formula & symmetry & system & theory & calculated electronic band gap [eV] \\
\hline
Sr4ZnCdGe4O2S12 & P-4 & - & HSE & 3.65 \\
Hf1 Se2 Ta1 Te2 & C2/m & atomically thin sheet, 1 layer & optB88-vdW & 0.00 \\
Cr1 Mo4 Ta3 & P4/mmm & (110) facet, 4.5 Å film & HSE & 0.00 \\
Ca1 Mg1 Mo2 O8 & P422 & - & HSE03 & 3.88 \\